r2SCAN run on BaPb3V2O8 (Amm2) finished: largest spin moment on one atom = 0.878 μB